monoclinic K3ReCl7 (Cm, No. 8) by r²SCAN+rVV10 -> heat of formation -1.67 eV atom⁻¹
rhombohedral Ce2SiCl2 (R-3m, No. 166) by r²SCAN+rVV10 -> heat of formation -1.78 eV atom⁻¹
tetragonal YRh5In4 (P4/mmm, No. 123) by DFT (r2SCAN) -> heat of formation -0.58 eV atom⁻¹
SrTcF6 (R-3) by DFT (r2SCAN) -> heat of formation -3.17 eV atom⁻¹
tetragonal ScZrRuAl (P4mm, No. 99) by DFT (r2SCAN) -> heat of formation -0.61 eV atom⁻¹
tetragonal Mn2ZrS4 (P4_122, No. 91) by DFT (r2SCAN) -> heat of formation -1.39 eV atom⁻¹
monoclinic Rb2CaPaS4 (P2/m, No. 10) by r²SCAN+rVV10 -> heat of formation -1.95 eV atom⁻¹
monoclinic AgGa5Se8 (C2, No. 5) by DFT (r2SCAN) -> heat of formation -0.65 eV atom⁻¹
trigonal TlPbRhF6 (P-31c, No. 163) by DFT (r2SCAN) -> heat of formation -2.07 eV atom⁻¹
Sb2O5 (Cmmm) by DFT (r2SCAN) -> heat of formation -1.32 eV atom⁻¹ [expt.: Sb2O5 (C2/c): formation enthalpy -229.6 kcal/mol (calorimetry)]
tetragonal HfPd12Al3 (P4/mmm, No. 123) by DFT (r2SCAN) -> heat of formation -0.68 eV atom⁻¹
hexagonal PrTbH2Cl4 (P-6m2, No. 187) by r²SCAN+rVV10 -> heat of formation -2.10 eV atom⁻¹